compound; space group; case; theory; remark; result
FeNi₇; Fm-3m; -; PBEsol; -; formation energy per atom -0.03 eV per atom
Ca2LaC2; R-3m; on the lattice of Ca2LaN2; HSE12; -; theoretical bandgap 0.00 eV
Li₂LaS₃; P-3m1; -; HSE06; without LO-TO splitting; maximum zone-center phonon frequency (no LO-TO splitting) 271 1/cm
SrCaAuSb; F-43m; -; BEEF-vdW; doubtful; effective mass of electrons 0.30 m0
Pt3Cd; P4/mmm; -; BEEF-vdW; -; lowest zone-center optical phonon frequency (negative if imaginary) 64.54 1/cm
IrSi₂; Fm-3m; -; HSE06; -; "average DOS within approximately ±0.2 eV of the Fermi level 0.268 states/eV per atom; average band velocity magnitude at EF 9.998 10⁵ m/s"
HfTe; I41md; -; LDA; -; cell volume per atom 22.5 Å3/atom
Ca₂SnS₃; Immm; -; PBEsol; -; static dielectric constant κ 56.1
Co₂SnPb₃; Fmm2; -; PBEsol; -; cell volume per atom 19.6 Å3/atom
α-VIr; -; -0.5% strain applied along the [100] axis; PBEsol; -; "average band velocity magnitude at EF 2.790 10⁵ m/s; strain energy per atom 0.240 meV atom⁻¹; σ (uniaxial, tension positive) -1.399 GPa"
Sr₃CaSO₃; Pm-3m; -; rSCAN; -; theoretical bandgap 3.17 eV
BaLaPd2Ga2; P-3m1; -; optB88-vdW; -; formation energy per atom -0.76 eV per atom
Rb₂AgNbO₄; I-4; -; r²SCAN; -; cell volume per atom 19.5 Å3/atom
Ir₂AuZn₃; P4/mmm; -; MS0; -; average DOS within approximately ±0.2 eV of the Fermi level 0.291 states/eV per atom
CsKNaSb; P-3m1; -4.5% uniaxial strain along [11-20], other dimensions held; rev-vdW-DF2; -; theoretical bandgap 0.36 eV
MnRu₂As; Fm-3m; -; PBEsol+DMFT; -; "highest long-lived on-site d-electron moment in the paramagnetic (PM) phase 3.529 μ_B; largest instantaneous d-shell magnetic moment 3.692 μ_B"